DFT results

1. VZrPtS6 [P3m1]: r2SCAN+D3(BJ) (remark: doubtful: the result may have an error that comes from the set-up or the analysis) lowest optical-branch frequency at the BZ center (negative for an imaginary mode) -174.9 cm⁻¹
2. indium niobate [#216]: r²SCAN lowest optical-branch frequency at the BZ center (negative for an imaginary mode) 14.01 cm⁻¹, ε∞ (isotropic average) 2.297, zero-frequency electronic refractive index (directional average) 1.516, birefringence (ne − no) 0.000
3. 1T-Li2NiO2: GGA-PBEsol lowest optical-branch frequency at the BZ center (negative for an imaginary mode) 272.0 cm⁻¹
4. W2Al [#140]: HSE12s lowest optical-branch frequency at the BZ center (negative for an imaginary mode) 100.8 cm⁻¹
5. Ga4AsBi3 [R3m]: SevenNet-l3i5 (machine-learned potential) lowest optical-branch frequency at the BZ center (negative for an imaginary mode) 24.83 cm⁻¹
6. K2BaMo2O8 [#166], -1% uniaxial strain along [1-100]: r²SCAN lowest optical-branch frequency at the BZ center (negative for an imaginary mode) -27.73 cm⁻¹, ε∞ (isotropic average) 2.948, zero-frequency electronic refractive index (directional average) 1.717
7. MgPd2Sn [#225]: LDA lowest optical-branch frequency at the BZ center (negative for an imaginary mode) 100.9 cm⁻¹
8. wolframite-type scandium tantalate: GGA-PBEsol lowest optical-branch frequency at the BZ center (negative for an imaginary mode) 112.7 cm⁻¹, ε∞ (isotropic average) 5.107, zero-frequency electronic refractive index (directional average) 2.260